Computed values

Within B3LYP-D4/C-PCM, the aqueous cleavage of the Sn-O bond of Sn(OH)3-OZn(OH)(H2O)2 (a cluster model of an oxide of In, Ga, Zn or Sn, such as IGZO or ITO) by F⁻ (3 further explicit waters, etchant at 1 mol/L, a path on which the metal first binds the new group) (remark: this method missed its lab check; the metal has fewer neighbors than in many solids, so may react far more easily than its film; the metal may hold too few waters; ωB97M-V's barriers on metals are below measured ones; forms with a further bridge, which can be much lower, were left out) is found to have a Gibbs energy rise at 25 °C (between the two points that set ωB97M-V's barrier) of 50.5 kJ/mol.

the aqueous cleavage of the Si-H bond of Si(OH)3-H by water (3 further explicit waters, in pure water, associative path) was studied in B3LYP-D4/C-PCM (remark: this method missed its lab check), where its Gibbs energy rise at 25 °C (between the two points that set ωB97M-V's barrier) equals 110.2 kJ/mol.

Within B3LYP-D4/C-PCM, Si–N bond cleavage by F⁻ in the silicon nitride cluster model Si(OH)3-NHSiF3 in aqueous solution (extra explicit waters: 3, etchant: 1 M, mechanism: associative) (remark: this method missed its lab check; ωB97M-V's Si-N barriers are far below those from measured etch rates) is found to have a Gibbs energy rise at 25 °C (between the two points that set ωB97M-V's barrier) of 74.7 kJ/mol.

Within B3LYP-D4/C-PCM, hydrolytic P–O scission by H3O⁺(aq) in PO(OH)2-OSi(OH)3 (PSG cluster model) (extra explicit waters: 3, etchant: 1 M, mechanism: associative) (remark: this method missed its lab check; probably too high, as the hydronium must stay beside the bond) is found to have a Gibbs energy rise at 25 °C (between the two points that set ωB97M-V's barrier) of 126.4 kJ/mol.

the reaction of H2O2 with Y(OH)F(H2O)–OY(OH)2(H2O) (model compound for Y2O3) in water that cleaves the Y–O linkage but not the reagent's O–O bond (microsolvated by 3 extra waters, 1 mol/L etchant, metal binds the entering ligand first) was studied in B3LYP-D4/C-PCM (remark: this method missed its lab check; the metal has fewer neighbors than in many solids, so may react far more easily than its film; the metal may hold too few waters; ωB97M-V's barriers on metals are below measured ones; forms with a further bridge, which can be much lower, were left out), where its Gibbs energy rise at 25 °C (between the two points that set ωB97M-V's barrier) equals 33.2 kJ/mol.

Within B3LYP-D4/C-PCM, the aqueous cleavage of the Si-Ge bond of Si(OSiH3)2(GeH3)-GeH3 (a cluster model of SiGe under its native oxide) by water (3 further explicit waters, in pure water, direct path with no adduct) (remark: this method missed its lab check; ωB97M-V's barriers for Ge and SiGe are far above those from measured etch rates) is found to have a Gibbs energy rise at 25 °C (between the two points that set ωB97M-V's barrier) of 86.6 kJ/mol.

Ge-Si bond oxidation in an aqueous medium with H2O2 as the oxidizing agent (SiGe represented by a GeH(SiH3)2-SiH3 cluster) (single-step oxidation in 1 M etchant, 3 extra water molecules treated explicitly) was studied in B3LYP-D4/C-PCM (remark: this method missed its lab check; ωB97M-V's barriers for Ge and SiGe are far above those from measured etch rates), where its Gibbs energy rise at 25 °C (between the two points that set ωB97M-V's barrier) equals 128.4 kJ/mol.

Within B3LYP-D4/C-PCM, aqueous-phase scission of the silicon–germanium bond in SiH2(OH)-Ge(GeH3)3 (a molecular model for SiGe) by the F⁻ ion (extra explicit waters: 3, etchant: 1 M, mechanism: associative) (remark: this method missed its lab check; ωB97M-V's barriers for Ge and SiGe are far above those from measured etch rates) is found to have a Gibbs energy rise at 25 °C (between the two points that set ωB97M-V's barrier) of 60.3 kJ/mol.